1. 4H-SiC, C–C defect pair (C_{Si}–C_{Si}), 4H polytype, charge +1, spin 1/2, on the quasi-cubic site of Si and the quasi-cubic site of Si, about C1 symmetry, nucleus: C with 1 C at 1.56 Å and 2 Si at 1.90 to 1.91 Å, with the most spin: r2SCAN on HSE06 geometries (remark: in a test radical the isotropic part was over 25% off the all-electron value) isotropic ¹³C hyperfine coupling a 152 MHz, axial ¹³C hyperfine coupling b (A∥ = a + 2b) 64.1 MHz
2. C (space group Fd-3m, no. 227), substitutional Ga impurity, charge +1, spin 1, about C3v symmetry, nucleus: C with 4 C at 1.53 to 1.54 Å, 2.35 Å from the atom with the most spin, mean of 6 alike: r2SCAN on HSE06 geometries (remark: probably depends on the cell's size; in a test radical the isotropic part was over 25% off the all-electron value) isotropic ¹³C hyperfine coupling a 6.84 MHz, axial ¹³C hyperfine coupling b (A∥ = a + 2b) 2.36 MHz